{"formula": "ferroelectric orthorhombic hafnium oxide", "case": "tungsten at the hafnium position, charge +1, spin 1/2, about C1 symmetry, nucleus: W with 7 O at 1.93 to 2.20 Å, part of the defect and with the most spin", "xc": "PBEsol on HSE06 geometries", "remark": "transition-metal guests' couplings missed their lab check; much of the isotropic part may be the PAW potential's error; the PAW potential made test molecules' isotropic parts too large; the electron may be partly the host's own; the orbital term is left out, and may be large; the isotropic part lacks core polarization", "isotropic component of the ¹⁸³W hyperfine interaction [MHz]": -113}
{"formula": "monoclinic zirconia", "sg": "P21/c, No. 14", "case": "tungsten at the zirconium position, charge -1, spin 3/2, about C1 symmetry, nucleus: W with 6 O at 2.03 to 2.23 Å, part of the defect and with the most spin", "xc": "PBEsol on HSE06 geometries", "remark": "transition-metal guests' couplings missed their lab check; much of the isotropic part may be the PAW potential's error; the PAW potential made test molecules' isotropic parts too large; the orbital term is left out, and may be large; the isotropic part lacks core polarization", "isotropic component of the ¹⁸³W hyperfine interaction [MHz]": -87.0}